DFT results

CSi2O6 (C222)
functional: mBJ
remark: doubtful
harmonic average of the effective mass of holes over crystal directions: 3.140 m_e

calcium yttrium tantalum oxide CaY2Ta2O9 (I4/mmm), P = 4 GPa
functional: mBJ
remark: doubtful
harmonic average of the effective mass of holes over crystal directions: 2.132 m_e

WMo3S2Se6 (Cm), -1.5% biaxial strain in the (100) plane
functional: PBE+D3(BJ)
harmonic average of the effective mass of holes over crystal directions: 1.075 m_e
energy relative to the unstrained structure: 6.602 meV per atom
average in-plane stress (tensile positive): -3.759 GPa

Mg3SSe2 (P3m1)
functional: r2SCAN
harmonic average of the effective mass of holes over crystal directions: 0.655 m_e

NaBa4Bi3O (I4/mcm), +3% uniaxial strain along [001]
functional: PBEsol
remark: doubtful: the gap is so narrow that the bands may be inverted
harmonic average of the effective mass of holes over crystal directions: 0.548 m_e

silver copper tantalum oxide AgCuTa2O6 (R32)
functional: PBEsol
harmonic average of the effective mass of holes over crystal directions: 3.036 m_e

Ba2SrZr3O9 (Cmmm)
functional: PBE
remark: doubtful
harmonic average of the effective mass of holes over crystal directions: 1.183 m_e

F2Ge2O (C2/m)
functional: r2SCAN
harmonic average of the effective mass of holes over crystal directions: 0.877 m_e

lithium cobalt fluoride LiCoF4 (P2_1/c), under uniaxial strain of -2% in the [100] direction
functional: PBE
remark: not the ground state; doubtful: the gap is so narrow that the bands may be inverted
harmonic average of the effective mass of holes over crystal directions: 6.967 m_e

scandium indium aluminum nitride Sc3In3AlN7 (Cm), biaxial ε∥ = +3%, (001) plane
functional: PBE
remark: doubtful
harmonic average of the effective mass of holes over crystal directions: 0.810 m_e

RbCa2AsSe (I-4m2)
functional: BLYP
harmonic average of the effective mass of holes over crystal directions: 1.363 m_e

cesium rubidium tin chloride CsRbSn2Cl6 (P4/mmm)
functional: PBEsol
harmonic average of the effective mass of holes over crystal directions: 0.060 m_e

beta-BiI (C2/m), biaxial ε∥ = +3.6%, (100) plane
functional: PBE+D3(BJ)
remark: doubtful: the gap is so narrow that the bands may be inverted
harmonic average of the effective mass of holes over crystal directions: 0.177 m_e

Ge3Si7 (Cm), biaxial ε∥ = -1%, (100) plane
functional: PBE
harmonic average of the effective mass of holes over crystal directions: 0.179 m_e
energy relative to the unstrained structure: 2.523 meV per atom
average in-plane stress (tensile positive): -1.885 GPa

Cd2SO4 (P2/c)
functional: revPBE
harmonic average of the effective mass of holes over crystal directions: 0.597 m_e

thenardite (Na2O4S), biaxial ε∥ = +1.5%, (001) plane
functional: PBEsol
remark: doubtful
harmonic average of the effective mass of holes over crystal directions: 6.789 m_e

N4PbSi2 (I-42d)
functional: PBE
remark: doubtful
harmonic average of the effective mass of holes over crystal directions: 2.377 m_e

CdGeO7SiSn (P1), under uniaxial strain of -1.2% in the [010] direction
functional: mBJ
remark: doubtful
harmonic average of the effective mass of holes over crystal directions: 2.268 m_e

O2Si (C2/c), under uniaxial strain of -1.6% in the [001] direction
functional: PBEsol
remark: doubtful
harmonic average of the effective mass of holes over crystal directions: 2.711 m_e

cubic perovskite F3RbZn (Pm-3m)
functional: PBE
remark: doubtful
harmonic average of the effective mass of holes over crystal directions: 1.326 m_e

Mo4SSe7 (P3m1), +1% biaxial strain in the (0001) plane, other dimensions held
functional: PBE
harmonic average of the effective mass of holes over crystal directions: 0.986 m_e

OsSeTe (Pmn2_1)
functional: PBEsol
remark: doubtful
harmonic average of the effective mass of holes over crystal directions: 0.650 m_e

zinc sulfide ZnS (P6_3mc), biaxial ε∥ = +1%, (0001) plane
functional: PBEsol
harmonic average of the effective mass of holes over crystal directions: 0.360 m_e
energy relative to the unstrained structure: 1.617 meV per atom
average in-plane stress (tensile positive): 1.550 GPa
expt.: unstrained ZnS (phase not stated): hole mass 0.59 m_e

Sn5MgO6 (P4mm), +2.25% biaxial strain in the (001) plane
functional: LDA
harmonic average of the effective mass of holes over crystal directions: 1.631 m_e
energy relative to the unstrained structure: 8.857 meV per atom
average in-plane stress (tensile positive): 3.697 GPa

SnGe3Se4 (Cc)
functional: r2SCAN+rVV10
harmonic average of the effective mass of holes over crystal directions: 0.494 m_e

magnesium lead oxide MgPbO2 (P4mm)
functional: LDA+U
remark: doubtful
harmonic average of the effective mass of holes over crystal directions: 1.207 m_e

YNbO4 (P-4m2)
functional: revPBE
harmonic average of the effective mass of holes over crystal directions: 1.425 m_e

rhodium fluoride RhF3 (R-3c)
functional: RPBE
harmonic average of the effective mass of holes over crystal directions: 2.913 m_e

GeSi4Sn5 (Imm2)
functional: WC
harmonic average of the effective mass of holes over crystal directions: 0.076 m_e

BaAl2HfO6 (R32)
functional: LDA
harmonic average of the effective mass of holes over crystal directions: 1.076 m_e

gallium aluminum oxide Ga3AlO6 (Cm), under uniaxial strain of +2.4% in the [100] direction
functional: PBEsol
remark: doubtful
harmonic average of the effective mass of holes over crystal directions: 3.362 m_e

alpha-HgS, under biaxial strain of -3% in the (0001) plane, other dimensions fixed
functional: revPBE+D3(BJ)
harmonic average of the effective mass of holes over crystal directions: 0.594 m_e
energy relative to the unstrained structure: 9.678 meV per atom
average in-plane stress (tensile positive): -2.517 GPa